Calculated properties

Within r2SCAN, Nb₂WRh₉ (P4/mmm, tetragonal) is found to have a mean Bader charge (Nb) of 1.50 e, a mean Bader charge (W) of 1.13 e and a mean Bader charge (Rh) of -0.46 e.

Sr₃In₂Al (Pnma, orthorhombic) was studied in r2SCAN, where its plasma frequency equals 1.65 eV, its rms Fermi velocity equals 2.66 ×10⁵ m/s, its resistivity times mean free path equals 56.2 ×10⁻¹⁶ Ω m², its lowest plasma frequency equals 0.93 eV, its highest plasma frequency equals 2.49 eV and its resistivity times mean free path along best axis equals 28.5 ×10⁻¹⁶ Ω m².